Simulation summary

Task: estimate the r²SCAN+rVV10 result for MoO2Cl2 adsorbed on a full inhibitor layer of butanethiol (bound by BuSH + OH* → C4H9S* + H2O; 3.8 per nm²) on HfO₂(-111) (monoclinic, hydroxylated, terminal OH 2.3/nm², bridging OH 2.3/nm²) (1.31 nm² of surface per supercell).
Answer: closest approach of the molecule's Cl to any surface Hf atom 2.86 Å, closest approach of the molecule's O to any surface Hf atom 2.33 Å, shortest distance from the molecule's Mo to an inhibitor's S 2.43 Å, elevation of the precursor's Mo above the highest non-hydrogen atom of the undisturbed layer -3.3 Å and total Bader charge of the adsorbed molecule -0.40 e